Computed values

Within PBEsol on rescaled r2SCAN geometries, a free-standing 1.82 nm thick (111) film of IrAl (space group Pm-3m) (21 atomic layers, both faces Al-terminated, 300 K, current along [1-21]) (remark: not checked against measurements) is found to have a ballistic electrical conductance per unit width with a rigid -0.2 eV shift of the Fermi level of 11.5 G₀/nm, a ballistic electrical conductance per unit width with a rigid -0.1 eV shift of the Fermi level of 9.82 G₀/nm, a ballistic electrical conductance per unit width with a rigid +0.1 eV shift of the Fermi level of 7.77 G₀/nm and a ballistic electrical conductance per unit width with a rigid +0.2 eV shift of the Fermi level of 6.90 G₀/nm.
A free-standing (111) slab, 3.11 nm thick, of cubic Ir (space group Fm-3m) (14 atomic layers, with 7.8 H atoms/nm² adsorbed in an ordered layer on the top face, 300 K, current along [10-1]) was studied in r2SCAN (remark: not checked against measurements), where its ballistic conductance per unit width equals 60.0 G₀/nm, its conductance per unit cross-section in the ballistic limit equals 1.49 ×10¹⁵ S/m², its per-area ballistic conductance ratio (G/A)/(G/A)_bulk equals 0.744, its conductivity ratio σ/σ_bulk assuming equal, constant relaxation times equals 0.561 and its ballistic conductance ratio G/G_clean (same crystallographic direction) equals 0.850.
Within r2SCAN, a free-standing (010) slab, 1.17 nm thick, of orthorhombic NiSi (space group Pnma) (7 atomic layers, with 3.5 O atoms/nm² adsorbed in an ordered layer on the top face, 300 K, current along [001]) (remark: not checked against measurements) is found to have a ballistic electrical conductance per unit width with a rigid -0.2 eV shift of the Fermi level of 4.73 G₀/nm, a ballistic electrical conductance per unit width with a rigid -0.1 eV shift of the Fermi level of 5.18 G₀/nm, a ballistic electrical conductance per unit width with a rigid +0.1 eV shift of the Fermi level of 5.34 G₀/nm and a ballistic electrical conductance per unit width with a rigid +0.2 eV shift of the Fermi level of 4.96 G₀/nm.
Within PBEsol on rescaled r2SCAN geometries, a free-standing (111) slab, 4.01 nm thick, of cubic Al3Sc (space group Pm-3m) (17 atomic layers, 300 K, current along [10-1]) (remark: not checked against measurements) is found to have a ballistic conductance per unit width of 21.1 G₀/nm, a conductance per unit cross-section in the ballistic limit of 0.409 ×10¹⁵ S/m², a per-area ballistic conductance ratio (G/A)/(G/A)_bulk of 0.710 and a conductivity ratio σ/σ_bulk assuming equal, constant relaxation times of 0.496.
Within PBEsol + non-self-consistent spin-orbit coupling on rescaled r2SCAN geometries, a free-standing 3.02 nm thick (0001) film of Os (space group P63/mmc) (14 atomic layers, 300 K, current along [11-20]) (remark: not checked against measurements) is found to have a ballistic conductance per unit width of 46.2 G₀/nm, a conductance per unit cross-section in the ballistic limit of 1.19 ×10¹⁵ S/m², a per-area ballistic conductance ratio (G/A)/(G/A)_bulk of 1.05 and a conductivity ratio σ/σ_bulk assuming equal, constant relaxation times of 0.973.
Within PBEsol on rescaled r2SCAN geometries, a free-standing (100) slab, 0.75 nm thick, of cubic RuAl (space group Pm-3m) (5 atomic layers, both faces Al-terminated, with 5.6 H atoms/nm² adsorbed in an ordered layer on the top face, 300 K, current along [011]) (remark: not checked against measurements) is found to have a ballistic electrical conductance per unit width with a rigid -0.2 eV shift of the Fermi level of 7.43 G₀/nm, a ballistic electrical conductance per unit width with a rigid -0.1 eV shift of the Fermi level of 5.99 G₀/nm, a ballistic electrical conductance per unit width with a rigid +0.1 eV shift of the Fermi level of 4.79 G₀/nm and a ballistic electrical conductance per unit width with a rigid +0.2 eV shift of the Fermi level of 4.63 G₀/nm.
A free-standing (0001) slab, 2.97 nm thick, of hexagonal Co (space group P63/mmc) (15 atomic layers, 300 K, current along [11-20]) was studied in r2SCAN on rescaled PBEsol geometries (remark: not checked against measurements), where its ballistic electrical conductance per unit width with a rigid -0.2 eV shift of the Fermi level equals 38.1 G₀/nm, its ballistic electrical conductance per unit width with a rigid -0.1 eV shift of the Fermi level equals 39.0 G₀/nm, its ballistic electrical conductance per unit width with a rigid +0.1 eV shift of the Fermi level equals 41.2 G₀/nm and its ballistic electrical conductance per unit width with a rigid +0.2 eV shift of the Fermi level equals 43.4 G₀/nm.
Within PBEsol + non-self-consistent spin-orbit coupling on rescaled r2SCAN geometries, a free-standing (110) slab, 1.47 nm thick, of cubic RhAl (space group Pm-3m) (7 atomic layers, 300 K, current along [001]) (remark: not checked against measurements) is found to have a ballistic conductance per unit width of 11.1 G₀/nm, a conductance per unit cross-section in the ballistic limit of 0.583 ×10¹⁵ S/m², a per-area ballistic conductance ratio (G/A)/(G/A)_bulk of 1.22 and a conductivity ratio σ/σ_bulk assuming equal, constant relaxation times of 1.04.
Within RPBE on rescaled PBEsol geometries, a free-standing (100) slab, 0.78 nm thick, of cubic Pt (space group Fm-3m) (4 atomic layers, 300 K, current along [011]) (remark: not checked against measurements) is found to have a ballistic conductance per unit width of 15.6 G₀/nm, a conductance per unit cross-section in the ballistic limit of 1.51 ×10¹⁵ S/m², a per-area ballistic conductance ratio (G/A)/(G/A)_bulk of 0.752 and a conductivity ratio σ/σ_bulk assuming equal, constant relaxation times of 0.530.
A free-standing 0.75 nm thick (110) film of CoSi2 (space group Fm-3m) (4 atomic layers, with 5 N atoms/nm² adsorbed in an ordered layer on the top face, 300 K, current along [1-10]) was studied in PBEsol on rescaled r2SCAN geometries (remark: not checked against measurements), where its ballistic conductance per unit width equals 5.40 G₀/nm, its conductance per unit cross-section in the ballistic limit equals 0.557 ×10¹⁵ S/m², its per-area ballistic conductance ratio (G/A)/(G/A)_bulk equals 0.693, its conductivity ratio σ/σ_bulk assuming equal, constant relaxation times equals 0.443 and its ballistic conductance ratio G/G_clean (same crystallographic direction) equals 0.739.
A free-standing (110) slab, 0.43 nm thick, of cubic Mo3Si (space group Pm-3n) (5 atomic layers, both faces Si-terminated, 300 K, current along [001]) was studied in RPBE on rescaled r2SCAN geometries (remark: not checked against measurements), where its ballistic electrical conductance per unit width with a rigid -0.2 eV shift of the Fermi level equals 3.99 G₀/nm, its ballistic electrical conductance per unit width with a rigid -0.1 eV shift of the Fermi level equals 3.44 G₀/nm, its ballistic electrical conductance per unit width with a rigid +0.1 eV shift of the Fermi level equals 2.35 G₀/nm and its ballistic electrical conductance per unit width with a rigid +0.2 eV shift of the Fermi level equals 2.11 G₀/nm.
Within RPBE on rescaled r2SCAN geometries, a free-standing (001) slab, 1.7 nm thick, of orthorhombic TiSi2 (space group Fddd) (with a the shortest axis and c the longest, 8 atomic layers, with 5.1 F atoms/nm² adsorbed in an ordered layer on the top face, 300 K, current along [100]) (remark: not checked against measurements) is found to have a ballistic electrical conductance per unit width with a rigid -0.2 eV shift of the Fermi level of 12.1 G₀/nm, a ballistic electrical conductance per unit width with a rigid -0.1 eV shift of the Fermi level of 10.7 G₀/nm, a ballistic electrical conductance per unit width with a rigid +0.1 eV shift of the Fermi level of 10.2 G₀/nm and a ballistic electrical conductance per unit width with a rigid +0.2 eV shift of the Fermi level of 10.9 G₀/nm.